DFT results

## 4H-gold (No. 194)
PBEsol results
near-Fermi-level density of states (DOS, window half-width ≈ 0.2 eV): 0.292 states/eV per atom
average Fermi velocity: 13.03 10⁵ m/s
GH: 27.48 GPa
VRH-averaged elastic modulus E: 78.39 GPa
C11: 227.3 GPa
C12: 170.2 GPa
experimental value: Au (Fm-3m): shear modulus = 27.8 GPa (298 K), Young's modulus = 80 GPa

## tetragonal WMo5Pt2 (No. 115)
PET-OMat-S (machine-learned potential) results
incompressibility: 252 GPa

## rock-salt lead sulfide, under 1 GPa
PBE results
calculated bandgap: 0.3 eV
experimental value: PbS (galena, Fm-3m) at ambient pressure: band gap = 0.4 eV

## orthorhombic Al2GaN3 (No. 71)
PET-OMat-S+D3(BJ) (machine-learned potential) results
atomic volume: 9 Å^3/atom